| crystal | symmetry | system | functional | O vacancy formation energy E$_{vac}$ at the surface [eV] |
|---|---|---|---|---|
| SrTa$_2$O$_6$ (strontium tantalum oxide) | Pnma | element: O, face: (1 0 1) | r2SCAN meta-GGA | 5.31 |
| La$_2$Mo$_3$O$_{12}$ (lanthanum molybdenum oxide) | C2/c | - | r2SCAN meta-GGA | 4.27 |
| AlVO$_3$ (aluminum vanadium oxide) | R-3 | - | r²SCAN+U | 5.52 |
| AgGaV$_2$O$_7$ (silver gallium vanadium oxide) | P-1 | element: O, face: (1 0 0) | r²SCAN+U | 3.81 |
| Zn$_3$Ta$_2$O$_8$ (zinc tantalum oxide) | C2/c | - | r2SCAN meta-GGA | 4.71 |
| Sn6SiO8 | P63mc | - | r2SCAN meta-GGA | 4.06 |
| Gd$_4$Mo$_4$O$_{11}$ (gadolinium molybdenum oxide) | Pbam | element: O, face: (1 1 0) | r²SCAN+U | 4.50 |
| Mo₂VRbO₈ | P-3m1, No. 164 | - | r²SCAN+U | 4.03 |